DFT results

According to DFT (r2SCAN), Zr3Cu6Ga5 (Immm) has an average volume of zirconium atoms by Bader partitioning of 14.8 Å³, an average volume of copper atoms by Bader partitioning of 14.2 Å³ and an average volume of gallium atoms by Bader partitioning of 16.1 Å³.
According to r2SCAN+rVV10, Na4Ce3MnSe8 (R-3m) has an average volume of sodium atoms by Bader partitioning of 9.6 Å³, an average volume of cerium atoms by Bader partitioning of 20.2 Å³, an average volume of manganese atoms by Bader partitioning of 13.7 Å³ and an average volume of selenium atoms by Bader partitioning of 37.5 Å³.
At the DFT (r2SCAN) level, ScHfZr2N (P4/mmm) shows an average volume of scandium atoms by Bader partitioning of 13.2 Å³, an average volume of hafnium atoms by Bader partitioning of 24.2 Å³, an average volume of zirconium atoms by Bader partitioning of 21.7 Å³ and an average volume of nitrogen atoms by Bader partitioning of 13.4 Å³.
According to DFT (r2SCAN), IrBiSb (P2_1/c) has an average volume of iridium atoms by Bader partitioning of 22.6 Å³, an average volume of bismuth atoms by Bader partitioning of 26.5 Å³ and an average volume of antimony atoms by Bader partitioning of 23.2 Å³.